Ta2N (space group P-3m1), free-standing 0.81 nm diameter [2-1-10] nanowire, 12 atoms per repeat, as Ta8N4, 300 K, current along the wire by PBEsol on rescaled r2SCAN geometries (remark: not checked against measurements) => ballistic quantum conductance at ΔE_F = -0.2 eV 3.73 G₀, ballistic quantum conductance at ΔE_F = -0.1 eV 2.80 G₀, ballistic quantum conductance at ΔE_F = +0.1 eV 3.86 G₀, ballistic quantum conductance at ΔE_F = +0.2 eV 4.15 G₀